According to HSE, a Zn vacancy with added H near the interface of amorphous Al2O3 on ZnO(11-20) (2.3 Å into the ZnO from interface 1) (remark: one site in one model; not checked against measurements) has a binding energy (positive if bound) relative to interstitial H 5.5 Å into the ZnO (Fermi level at mid-gap of ZnO) of 2.52 eV and a binding energy (positive if bound) relative to interstitial H 5.5 Å into the ZnO (Fermi level at the CBM of ZnO) of 2.62 eV.